Calculated properties

tetragonal Y₆Al₃O₂ in I4/mmm by SevenNet-l3i5 (machine-learned potential) => formation energy from the elements -1.2 eV per atom
rhombohedral Sc₄AuAg₂In in R3̄m by BEEF-vdW => formation energy from the elements -0.4 eV per atom
rhombohedral LaInSeTe in R3m by GGA-PBEsol => formation energy from the elements -1.2 eV per atom
BaAg2CuF8 in I-4 by DFT-LDA (remark: doubtful: it includes the strain energy of another functional's geometry) => formation energy from the elements -2.1 eV per atom
Au2C2N2TeSe in P3m1 by r²SCAN => formation energy from the elements 0.5 eV per atom
trigonal PbBeZn₂Te₄ in P3m1 by BEEF-vdW => formation energy from the elements -0.3 eV per atom
scheelite-type BaWO4 in I41/a, started as C2/c by GGA-PBEsol (remark: doubtful: a label or description may not fit the structure that was computed) => formation energy from the elements -2.7 eV per atom [lab value: formation enthalpy -1703 kJ/mol (298 K)]
tetragonal TiCdMg₂ in P4/mmm by HSE => formation energy from the elements 0.1 eV per atom